Crystal, Symmetry, Case, Theory, Result
tetragonal CsGeN, P4/nmm, -, r²SCAN, directionally averaged hole effective mass (harmonic mean) 2.267 m₀
β-Nb₂C, P3̄1m, "under uniaxial strain of -3% in the [112̄0] direction, other dimensions fixed", PET-OMAD-S (machine-learned potential), strain energy per atom 13.84 meV/atom; axial stress under uniaxial loading (tensile positive) -10.90 GPa